Computed values

| Crystal | System | Functional | Remark | lg(r_net / s⁻¹) per site, competing pathways excluded, T = 150 °C | lg(r_net / s⁻¹) per site, competing pathways excluded, T = 250 °C | lg(r_net / s⁻¹) per site, competing pathways excluded, T = 350 °C | lg(r_net / s⁻¹) per site, competing pathways excluded, T = 450 °C |
|---|---|---|---|---|---|---|---|
| bare cobalt(0001) | reaction Co(CO)3(NO) → Co(CO)2(NO)* + CO*, 0.84 nm² supercell, gas pressure 10 Pa | transition-state theory on rev-vdW-DF2//r²SCAN+rVV10 | this method missed its lab check on sticking probabilities; the product can fall back, so it assumes a further step that takes 1 s | 0.6 | 0.6 | 0.5 | 0.5 |